Simulation summary

Within r2SCAN+rVV10, Sn₂Bi₂Te₅ in P3̄m1, no. 164 is found to have an enthalpy of formation of -0.3 eV atom⁻¹.
Within DFT (r2SCAN), Ga₇Fe₅Nd in Imm2, no. 44 is found to have a volume per atom of 15 A^3/atom.
Within DFT (r2SCAN), U₂K₂O₇ in P2₁/c, no. 14 is found to have a theoretical band-gap energy of 2.1 eV.
Within r2SCAN+rVV10, a (110)-oriented AlCsTe₂ surface in I4/mcm, no. 140 is found to have an IP of 3.1 eV.